Calculated properties

formula, space group, case, functional, remark, result
bare Co(0001), -, "ordered monolayer of the phosphonic acid C18H39O3P (R-PO(OH)2 → RPO3H* + ½ H2, R = octadecyl), 3.17 molecules per nm², 1 per cell", BEEF-vdW on rev-vdW-DF2 geometries, this kind of calculation missed its lab check; such changes were mostly too negative, ΔΦ -0.94 eV
reaction Ir(CH2CHCHCH2)(Cp)* → Ir(CH2CHCCH2)(Cp)* + H* on Ir(211) precovered with 7.7 CO per nm², -, surface cell area 1.82 nm², RPBE//rev-vdW-DF2, the clean surface was searched harder than the layer; it binds differently on the clean surface, ΔETS relative to the clean surface (gas-phase reference for both) 2.96 eV
rutile SnO₂, P4₂/mnm, "sulfur substituting for oxygen, N↑ − N↓ equivalent to 1 μB at q = +1 and 0 μB at q = 0", DD-r2SCAN + one-dimensional multiphonon theory with HSE06 coupling, "one charge is never the lowest (negative U); such values missed their lab check badly, and real capture can be far faster", "direct multiphonon hole capture cross-section at room temperature, charge state 0 2.6e-16 cm²"
Si dangling bond backed by two C and one N near the nitrided SiO2/4H-SiC(11-20) interface, -, "0.6 Å into the 4H-SiC from interface 1, total charge 0, reaction: Si• + H2O → Si-OH + H", r2SCAN+rVV10, one path at one site in one model; the bonds that change differ from those named; the reactants have a lower arrangement; not checked against measurements, "energy barrier from the initial state to the transition state 0.71 eV; energy difference between final and initial states, E_f − Ei -0.16 eV"
a shorted capacitor of wurtzite Al0.67Sc0.33N (0001) between Ru(0001) electrodes, -, "8 cation planes thick, ordered alloy with zigzag chains of the rarer cation, hcp Ru strained to fit the film, abrupt single-domain model, with 1/3 N added for each outermost cation at its top interface, polarized away from the top interface", r2SCAN+rVV10, not checked against measurements, out-of-plane E-field in the film (negative if depolarizing) -1.8 MV/cm
ferroelectric orthorhombic HfO₂, -, "carbon substituting for oxygen neighboring nitrogen substituting for oxygen, lowest-energy configuration for each charge state", HSE06, not checked against measurements, "lowest eigenvalue of the elastic dipole tensor in charge state +3, with the Fermi level at the VBM (positive for lattice expansion) 2.9 eV; middle eigenvalue of the elastic dipole tensor, charge state +3, EF at the valence band maximum (positive for lattice expansion) 12.5 eV; largest eigenvalue of the defect force-dipole tensor at charge +3, with the Fermi level at the valence band edge (positive when the defect expands the lattice) 15.1 eV"
hexagonal La₂O₃, -, "fluorine substituting for oxygen neighboring a missing lanthanum atom, charge -3, spin 1/2, on the O site with 4 La at a mean 2.39 Å, about Cs symmetry, nucleus: F with 3 La at 2.48 to 2.49 Å, part of the defect, 2.48 Å from the atom with the most spin", HSE06, in a test radical the isotropic part was over 25% off the all-electron value, principal value of A(¹⁹F) with the smallest magnitude -4.43 MHz; principal fluorine-19 hyperfine coupling of intermediate magnitude -4.79 MHz; largest-magnitude principal value of the ¹⁹F hyperfine tensor 76.1 MHz; core-polarization contribution to the isotropic ¹⁹F hyperfine constant -17.2 MHz
rock salt AlN with Li on 8.33% of the cation sites and P on 8.33% of the cation sites, -, "stress-free, one quasi-random Al40Li4P4N48 cell", LDA, not checked against measurements, cell parameter a 3.998 Å
amorphous In-Zn oxide (In:Zn = 1:5), -, "Zn atom (bonded to 4 O at 1.96 to 2.01 Å), defect-free, quenched sample 6", LAK on r2SCAN geometries, such values missed their lab check; a learned potential made the glass, zinc-67 quadrupolar coupling C_Q 14.5 MHz
wurtzite CdS (P63mc) with Cl on 2.78% of the S sites (5.5×10²⁰ cm⁻³), -, "periodic array of neutral dopants, at the undoped r2SCAN+rVV10 lattice, no spin-orbit coupling", HSE06 on r2SCAN geometries, not checked against measurements, free-electron count per dopant 1; calculated Eg (undoped host) 2.215 eV
InAl7N8, Cm, "interstitial Pd, an ordered alloy, with chemical potentials relative to the elements of -1.53 eV for Pd", r2SCAN with HSE06 band edges, a lower state may be missing; not checked against measurements, E_form at the VBM (q = +1) 5.30 eV; E_form at the VBM (q = 0) 6.96 eV; defect formation energy E^f for a mid-gap Fermi level 6.96 eV
"IM2 (aqueous Si–O cleavage by HF₂⁻, Si(OSiH₃)F₂-OSiH₃ cluster model of SiO₂)", -, "2 further explicit waters, etchant at 1 mol/L, associative path; at this point: adduct", ωB97M-V/SMD//B3LYP-D4, -, Si–O(leaving group) Wiberg bond index 0.51; partial charge on the central Si from IAO population analysis 1.94 e; intrinsic atomic orbital (IAO) charge of the departing oxygen -0.99 e